{"formula": "(OH + H)/AlN(10-10) (one Al-OH bond per top Al, one N-H bond per top N)", "case": "Si atom (bonded to 2 H and 2 Cl, and to O of the surface) of intact adsorbed SiH2Cl2, surface coverage 1.08 nm⁻²", "xc": "r²SCAN ΔSCF on r²SCAN+rVV10 geometries", "remark": "not checked against measurements; the surface is metastable, as it has a lower form", "ΔBE(Si 2p3/2) vs. Si bonded to 2 H and 2 Cl in SiH₂Cl₂(g) [eV]": -1.96, "initial-state ΔBE of Si 2p3/2 (reference: Si bonded to 2 H and 2 Cl in SiH₂Cl₂ vapor) [eV]": -0.80, "screening part of the silicon 2p3/2 core-level shift measured from Si with 2 H and 2 Cl bonded neighbours in SiH₂Cl₂ vapour [eV]": -1.16}
{"formula": "Al", "sg": "Fm-3m", "case": "randomly placed Zr atoms on Al sites, 2.9 per 100 lattice sites, atoms at rest, averaged over directions", "xc": "PBEsol + Kubo-Greenwood", "ρ_0 [μΩ-cm]": 14.5, "residual resistivity per unit defect concentration [μΩ cm per % of sites]": 5.0}
{"formula": "isolated W adatom on Zr(0001)", "xc": "r²SCAN+rVV10", "remark": "this method missed its lab check on metal adatoms; functionals disagree on its spin; the slab's magnetism may be an artefact", "atomic adsorption energy with respect to the isolated atom (negative means binding) [eV]": -5.256}
{"formula": "GeSe₂ in the amorphous state", "case": "one NH3 molecule, at the migration bottleneck of one glass model, centred 2.26 Å from the nearest atom before gas insertion, tightest contact 2.66 Å from guest H to host Se", "xc": "r²SCAN+rVV10", "remark": "not checked against measurements; a learned potential made the glass; one of the path's saddles is unconfirmed, so the barrier may be too low; a lower path may be missing", "activation energy for permeation, from the gas phase to the top of the easiest path through the glass [eV]": 0.30, "E_a for diffusion (highest transition state on the easiest route through the glass vs. the most stable site) [eV]": 1.11, "ZPE correction to the permeation barrier [eV]": 0.07}